- bixbyite diindium trioxide, substitutional Te impurity at the O site, M_tot = 0 μ_B at q = +4, M_tot = 1 μ_B at q = +3: r²SCAN (remark: it has rearranged away from the named sites; one charge is never the lowest (negative U); the host also self-traps holes; from an extrapolated curve; such barriers missed their lab check, and real ones can be far lower) Marcus capture barrier (hole capture at charge +3) 0.01 eV
- the gas-phase dissociative ionization e⁻ + GeMe3(OMe) → GeMe2(OMe) + CH3⁺ + 2 e⁻: CCSD(T)//ωB97X-D3(BJ) (remark: not checked against measurements) thermochemical threshold energy at 0 K 13.27 eV